Calculated properties

When the SiBr3⁺ + SiBr3 + 2e⁻ channel in electron ionization of gaseous Si2Br6 (parent molecule: hexabromodisilane) is calculated with CCSD(T)//ωB97X-D3(BJ) (remark: not checked against measurements), the reaction threshold energy from thermochemistry at 0 K is 10.79 eV. We ran PBE0-D3(BJ)//ωB97X-D3(BJ) on the gas-phase dissociative ionization e⁻ + AsMe2(NEtMe) → AsMe(NEtMe) + CH3⁺ + 2 e⁻ (remark: not checked against measurements) and found that its reaction threshold energy from thermochemistry at 0 K is 12.52 eV. We ran CCSD(T)//ωB97X-D3(BJ) on the gas-phase dissociative electron attachment e⁻ + InMe2(SiCl3) → InMe2 + SiCl3⁻ (remark: not checked against measurements) and found that its reaction threshold energy from thermochemistry at 0 K is -0.07 eV.